Computed values

formula  space group  case  theory  density of states within about 0.4 eV of the Fermi level [states/eV per atom]
ordered Sr0.375Ca0.625  R-3m  -  PBEsol  1.218
Hf6RhSn2  P-62m  -  HSE06  0.589
T′-La2CuO4  I4/mmm  Y_La center, 1 out of 10  LDA  0.302
Cu2GeS3  Imm2  Si_Cu center, 1 out of 10  r2SCAN  0.167